Sc<sub>2</sub>OsRh (Fm-3m, cubic) was studied in DFT (r2SCAN), where its volume per atom equals 16.4 Å3/atom.

RePt (P4/mmm) was studied in DFT (r2SCAN), where its net magnetization equals 0.00 μB per atom.

Within DFT (r2SCAN), V3Cr2B2C3 (Cmmm) is found to have a compression modulus of 313 GPa.

Within r2SCAN+rVV10, RhBO<sub>3</sub> (R-3c, rhombohedral) is found to have a mass density of 6.01 g/cm3, an energy above the convex hull of competing phases of -40 meV atom⁻¹ and a cohesive energy of 5.94 eV/atom.